First-principles data

According to DFT-PBEsol, an ordered substitutional alloy with La occupying 1/16 of the Mo sites in Mo [Im-3m, no. 229] (neutral Mo15La cell of symmetry Pm-3m, in tension along [100], other stresses relaxed) has a true stress in tension at 11.2% strain of 23.1 GPa and a true stress in tension at 12.5% strain of 22.2 GPa.
According to DFT (r2SCAN), Ti2AlC [P63/mmc] (MAX-phase structure, in tension along [10-10], other stresses relaxed) has a true stress in tension at 1% strain of 2.96 GPa, a true stress in tension at 2.5% strain of 7.15 GPa, a true stress in tension at 5% strain of 13.4 GPa, a true stress in tension at 7.5% strain of 18.7 GPa, a true stress in tension at 10% strain of 23.1 GPa and a true stress in tension at 12.5% strain of 26.4 GPa.
At the DFT (r2SCAN) level, an ordered substitutional alloy with As occupying 1/8 of the P sites in InP [F-43m, no. 216] (neutral In8P7As cell of symmetry F-43m, in tension along [111], other stresses relaxed) shows a true stress in tension at 1% strain of 1.09 GPa, a true stress in tension at 2.5% strain of 2.72 GPa, a true stress in tension at 5% strain of 5.32 GPa, a true stress in tension at 7.5% strain of 7.70 GPa, a true stress in tension at 10% strain of 9.71 GPa and a true stress in tension at 12.5% strain of 11.2 GPa.
According to DFT (r2SCAN), cubic RuSi [Pm-3m, no. 221] (in uniaxial strain normal to (111), lateral lattice held) (remark: past the first instability in r2SCAN) has a true stress in tension at 9% strain of 23.4 GPa, a true stress in tension at 12% strain of 27.4 GPa, a true stress in tension at 15% strain of 30.1 GPa, a true stress in tension at 18% strain of 31.8 GPa, a true stress in tension at 21% strain of 32.7 GPa and a true stress in tension at 24% strain of 33.2 GPa.
According to RPBE, Ti2AlN [P63/mmc] (MAX-phase structure, in tension along [10-10], other stresses relaxed) has a true stress in tension at 30% strain of 21.6 GPa and a true stress in tension at 32.5% strain of 21.1 GPa.
At the RPBE level, TaSi2 [P6222] (C40 structure, in tension along [10-10], other stresses relaxed) shows a true stress in tension at 1% strain of 3.04 GPa, a true stress in tension at 2.5% strain of 7.12 GPa, a true stress in tension at 5% strain of 12.8 GPa, a true stress in tension at 7.5% strain of 17.0 GPa, a true stress in tension at 10% strain of 20.0 GPa and a true stress in tension at 12.5% strain of 21.9 GPa.
At the DFT (r2SCAN) level, an ordered substitutional alloy with Rh occupying 1/16 of the W sites in W [Im-3m, no. 229] (neutral W15Rh cell of symmetry Pm-3m, in tension along [100], other stresses relaxed) shows a true stress in tension at 1% strain of 3.78 GPa, a true stress in tension at 2.5% strain of 8.90 GPa, a true stress in tension at 5% strain of 15.9 GPa, a true stress in tension at 7.5% strain of 21.2 GPa, a true stress in tension at 10% strain of 24.3 GPa and a true stress in tension at 12.5% strain of 25.7 GPa.
At the RPBE level, tetragonal NbAl3 [I4/mmm, no. 139] (D022 structure, under a constant hydrostatic tension of 2 GPa, in tension along [100], other stresses relaxed, stress and strain counted from the hydrostatic state) shows a true stress in tension at 1% strain of 1.92 GPa, a true stress in tension at 2.5% strain of 4.72 GPa, a true stress in tension at 5% strain of 9.09 GPa, a true stress in tension at 7.5% strain of 13.0 GPa, a true stress in tension at 10% strain of 16.3 GPa and a true stress in tension at 12.5% strain of 18.8 GPa.
According to DFT (r2SCAN), hexagonal SiC [P63mc, no. 186] (wurtzite structure, in tension along [2-1-10], other stresses relaxed) has a true stress in tension at 1% strain of 4.98 GPa, a true stress in tension at 2.5% strain of 12.0 GPa, a true stress in tension at 5% strain of 22.5 GPa, a true stress in tension at 7.5% strain of 31.6 GPa, a true stress in tension at 10% strain of 39.3 GPa and a true stress in tension at 12.5% strain of 45.7 GPa.
According to DFT (r2SCAN), hexagonal Co [P63/mmc, no. 194] (in tension along [2-1-13], other stresses relaxed) has a true stress in tension at 1% strain of 2.54 GPa, a true stress in tension at 2.5% strain of 6.08 GPa, a true stress in tension at 5% strain of 10.3 GPa, a true stress in tension at 6.2% strain of 11.7 GPa, a true stress in tension at 7% strain of 12.1 GPa and a true stress in tension at 7.5% strain of 11.8 GPa.
According to DFT-PBEsol, cubic VN [Fm-3m, no. 225] (in tension along [100], other stresses relaxed) (remark: in r2SCAN the structure is unstable, or nearly so, even before it's strained) has a true stress in tension at 15% strain of 34.5 GPa, a true stress in tension at 17.5% strain of 34.0 GPa and a true stress in tension at 20% strain of 33.0 GPa.
According to DFT (r2SCAN), CoAl [Pm-3m] (under a constant hydrostatic pressure of 4 GPa, in tension along [100], other stresses relaxed, stress and strain counted from the hydrostatic state) (remark: run without spin, though a magnetic state lies lower at the highest stress; past the first instability in r2SCAN) has a true stress in tension at 27.5% strain of 26.5 GPa, a true stress in tension at 30% strain of 28.5 GPa, a true stress in tension at 32.5% strain of 31.0 GPa, a true stress in tension at 35% strain of 33.9 GPa, a true stress in tension at 37.5% strain of 36.8 GPa and a true stress in tension at 40% strain of 39.5 GPa.
According to DFT (r2SCAN), Rh2Si [Pnma] (Co2Si-type structure, axes b < a < c, in tension along [100], other stresses relaxed) has a true stress in tension at 15% strain of 10.2 GPa, a true stress in tension at 17.5% strain of 11.7 GPa, a true stress in tension at 18.8% strain of 11.8 GPa, a true stress in tension at 20% strain of 11.7 GPa and a true stress in tension at 22.5% strain of 10.4 GPa.
At the RPBE level, cubic Al [Fm-3m, no. 225] (under a constant hydrostatic pressure of 8 GPa, in tension along [111], other stresses relaxed, stress and strain counted from the hydrostatic state) (remark: past the first instability in r2SCAN) shows a true stress in tension at 17.5% strain of 14.8 GPa.